First-principles data

Task: estimate the TASK result for an N vacancy near the interface of SiO2 on Si3N4 (6.2 Å into the amorphous Si3N4 from interface 2, at a site bonded to 3 Si) (remark: one site in one model; a metastable level in HSE06; the glass itself may hold the carrier; includes a wider rearrangement of the stack; not converged with the cell's size; the same calculation in HSE06 missed its lab check).
Answer: (+3/+2) charge transition level above the VBM of amorphous Si3N4 0.04 eV